DFT results

Task: estimate the r²SCAN+rVV10 shifted to the HSE06 gap result for Na2BaGeTe4 (I-42m).
Answer: refractive index for 589 nm light polarised normal to the c axis 3.15 and c-axis refractive index at 589 nm 3.11

Q: What does hybrid DFT (HSE06) give for InAg<sub>2</sub>S<sub>3</sub> (Cc, No. 9)?
A: The computed energy band gap is 0.00 eV.

Q: What does DFT (r2SCAN) give for Fe<sub>5</sub>Mg (F-43m, No. 216)?
A: The d<sub>NN</sub>(Fe–Fe) is 2.39 Å and the minimum magnesium–iron bond distance d<sub>min</sub> is 2.83 Å.

Q: What does DFT (r2SCAN) give for Ga<sub>5</sub>Rh<sub>6</sub>Ta (Cmmm, No. 65)?
A: The per-atom electron population of the occupied Ga(4p) states is 2.1 and the occupied Ga 4p band centre relative to E<sub>F</sub> is -4.68 eV.

Q: What does r²SCAN+rVV10 give for TlSrGeCl5 (C2/c)?
A: The per-atom electron population of the occupied Cl(3p) states is 5.5 and the barycentre of the filled part of the Cl 3p band referenced to the valence band edge E<sub>v</sub> is -2.22 eV.

Task: estimate the DFT (r2SCAN) result for Co3ZnIn2 (P4/mmm).
Answer: imaginary dielectric function ε<sub>2</sub> (interband only) at 0.5 eV 50, imaginary dielectric function ε<sub>2</sub> (interband only) at 0.75 eV 21, imaginary dielectric function ε<sub>2</sub> (interband only) at 1 eV 22, imaginary dielectric function ε<sub>2</sub> (interband only) at 1.25 eV 29, imaginary dielectric function ε<sub>2</sub> (interband only) at 1.5 eV 27 and imaginary dielectric function ε<sub>2</sub> (interband only) at 2 eV 19

Q: What does r²SCAN+rVV10 give for PbK<sub>6</sub>I<sub>8</sub> (Fm-3m, No. 225)?
A: The energy spacing of the two uppermost valence bands is 0.42 eV.

Task: estimate the DFT (r2SCAN) result for Al<sub>2</sub>Au<sub>2</sub>Y (P4/nmm, No. 129).
Answer: per-atom electron population of the occupied Y(4d) states 2.1, occupied Y 4d band centre relative to E<sub>F</sub> -2.25 eV, per-atom electron population of the occupied Au(5d) states 9.6, occupied Au 5d band centre relative to E<sub>F</sub> -5.64 eV, per-atom electron population of the occupied Al(3p) states 2.5 and occupied Al 3p band centre relative to E<sub>F</sub> -3.38 eV